Simulation summary

Within GGA-PBEsol, the Ti-Mo-Al compound Ti4MoAl in P3m1 is found to have a crystallographic density D_x of 5.52 g/cm³, an energy relative to competing phases of 75 meV per atom and a total DOS at the Fermi energy of 0.95 per eV per atom.
Within r²SCAN, the Ta-Mo-Fe compound Ta2MoFe6 in R-3m is found to have a magnetic moment of 1.59 μ_B/atom.
MnO2 in I4/m was studied in HSE, where its magnetic moment equals 0.00 μ_B/atom.
iron tin arsenide (FeSnAs) in Pmmn was studied in r2SCAN+rVV10, where its mean atomic volume equals 20.2 Å^3/atom.
Within r2SCAN+rVV10, Fe2P-type BaCl2 is found to have a crystallographic density D_x of 4.00 g/cm³, an energy relative to competing phases of -2890 meV per atom and a cohesive energy of 4.64 eV per atom. As measured, BaCl2 (Pnma) has a density of 3.9 g/cm³ (298 K) and a cohesive energy of 304.6 kcal/mol.
Ag3GaI4 in P63/mmc was studied in r2SCAN+rVV10, where its magnetic moment equals 0.00 μ_B/atom.
Within r²SCAN, Cs4WS5 in P21/m is found to have a crystallographic density D_x of 3.86 g/cm³, an energy relative to competing phases of 34 meV per atom and a cohesive energy of 3.73 eV per atom.
Within r²SCAN, HfTi2Ge3F18 in P-1 is found to have a crystallographic density D_x of 3.26 g/cm³, an energy relative to competing phases of 39 meV per atom and a cohesive energy of 4.93 eV per atom.